Computed values

DFT-HSE06 predicts that Sr2Ca4TeSe5 (space group C2, No. 5) has a shortest Te–X distance (X in the first shell) of 3.091 Å and a largest Te–ligand distance in the first coordination shell of 3.217 Å. DFT-HSE06 predicts that Ac2YTl3Te6 (space group C2/m, No. 12) has a shortest Te–X distance (X in the first shell) of 3.123 Å and a largest Te–ligand distance in the first coordination shell of 3.636 Å.